Simulation summary

crystal; symmetry; case; functional; remark; result
B2 YbTl; -; neutral Tl-site vacancy, Tl-rich conditions; DFT-r2SCAN; -; "formation energy of the unrelaxed defect 1.45 eV; ΔM_tot 0.0 Bohr magnetons"
triclinic MgCr2F12; #2; -; r2SCAN+U+rVV10; -; "energy of exfoliation 14.0 meV/Å²; E_exfoliation 19 meV atom⁻¹; depth of the monolayer valence band maximum below the vacuum level 9.20 eV; monolayer electron affinity 8.37 eV"
triclinic C24H20N2O10Pb2; #2; -; r2SCAN+rVV10; -; volume 9.9 Å3/atom
tetragonal zirconium orthosilicate; #141; P on the Si site next to P on the Si site; DFT-HSE06; "some electrons of P_Si–P_Si(-4) may be the host's own; P_Si–P_Si(-4) may not be converged"; "metastable (-3/-4) transition level above the valence band 6.05 eV; metastable (-3/-4) transition level below the conduction band 0.40 eV"
triclinic ZnTaO3F; #2; Eu on the Zn site; DFT-HSE06; -; "(+2/+1) double donor level above the valence band 0.07 eV; (+2/+1) double donor level below the conduction band 5.91 eV; (+1/0) donor level above the valence band 4.00 eV; (+1/0) donor level below the conduction band 1.98 eV"
cubic Co3SnB; #221; (110) slab, terminated by 2 Co over CoSnB; DFT-r2SCAN; -; E_vac − E_F 4.00 eV
olivine-type Mg2GeSe4; -; interstitial Se; DFT-HSE06; further charges may be stable; "(+2/0) transition level above the valence band 0.50 eV; (+2/0) transition level below the conduction band 1.92 eV; (0/-2) transition level above the valence band 2.41 eV; (0/-2) transition level below the conduction band 0.02 eV"
MoMnAs2; Pmn21; (001) surface, ending in As over Mo; DFT-r2SCAN; -; E_vac − E_F 4.79 eV
Y3BiO3; C2/m; Cr on Y's site, site 4i at 0.13 0 0.9, in the growth that favours it most; r2SCAN with HSE06 band edges; further charges may be stable; defect formation energy E^f for a mid-gap Fermi level 1.15 eV
Ru2MnGe; Fm-3m; (111) surface, ending in half a plane of Ge over Ru; DFT-r2SCAN; -; surface energy γ 2.73 J m⁻²
tetragonal Cd4TeSe2S; #121; Te-site vacancy, under the most favorable growth conditions for the defect; r2SCAN+rVV10 with HSE06 band edges; further charges may be stable; defect formation energy E^f for a mid-gap Fermi level 1.33 eV
Zr1.333Nb4.667Ni16Ge7; #225; random solid solution; DFT-r2SCAN; -; formation energy -0.43 eV atom⁻¹
orthorhombic calcium thiogallate; #70; Si on the Ga site, 32h site at (0.12, 0.26, 0.75), under the most favorable growth conditions for the defect; r2SCAN with HSE06 band edges; -; "ΔE_f(q = +1) with the Fermi energy at the VBM -1.69 eV; ΔE_f(q = -1) with the Fermi energy at the VBM 4.86 eV"
triclinic Ca2(Se2O5)(SeO3); #2; (001) slab, terminated by O over SeO; DFT-r2SCAN; -; surface energy γ 0.37 J m⁻²
tetragonal RuRh4Al5; #123; (110) slab, terminated by RuRh4Al5 over RuRh4Al5; DFT-r2SCAN; -; mean of the two principal surface stresses (tension positive) 3.1 N/m
Zn0.111Mg0.889Te; #216; random solid solution; r2SCAN+rVV10; -; "average magnesium–tellurium nearest-neighbour (NN) separation 2.79 Å; average zinc–tellurium nearest-neighbour (NN) separation 2.66 Å"